the gas-phase dissociative electron attachment e⁻ + Ir(OMe)2 → Ir(OMe)⁻ + OCH3 was studied in CCSD(T)//ωB97X-D3(BJ) (remark: not checked against measurements; a ground state's spin is unsure), where its thermochemical onset at 0 K equals 2.29 eV. The reaction O-H* + HfCpCl3 → O-Hf(C5H5)Cl2* + HCl (HfCpCl3 = trichloro(cyclopentadienyl)hafnium) at a full inhibitor layer of bis(dimethylamino)dimethylsilane (bound by SiMe2(NMe2)2 + H* → SiC4H12N* + C2H7N; 1.7 per nm²) on a-HfO2 slab with 6.7 surface OH per nm² (1.19 nm² supercell) was studied in optB88-vdW//r2SCAN+rVV10 (remark: not checked against measurements; from a constrained structure, not a true saddle; one patch of a glass that a learned potential made), where its apparent barrier (transition state vs. separated reactants) equals -0.48 eV, its activation barrier relative to the adsorbed state equals 0.25 eV and its increase in TS energy caused by the inhibitor, relative to the uninhibited surface, each at its best site equals 0.71 eV. Within r2SCAN on HSE06 geometries, iron at the gallium position adjacent to a vacant nitrogen site in hexagonal gallium(III) nitride (+3 charge state, S = 5/2, near-C3v symmetry) is found to have a sum of Fe atomic spin populations of 3.92 electrons, a sum of Ga atomic spin populations of 0.12 electrons and a sum of N atomic spin populations of 0.95 electrons. A C atom (in C2H7AlN; bonded to 3 H and C) of the adsorbed product of the step N-AlEt2* + NH3 → N-AlEt(NH2)* + C2H6 (earlier: AlEt3 monomer binds at N-H and loses Et as C2H6) on AlN(10-10) with one NH2 adsorbed at each top-layer Al site and one H at each top-layer N site (at a coverage of 1.08/nm²) was studied in r2SCAN+rVV10 (remark: the product may have lower forms), where its C–H bond length equals 1.09 Å, its bond distance R(C–C) equals 1.54 Å and its vertical position with respect to the top non-H surface atom prior to adsorption equals 2.7 Å.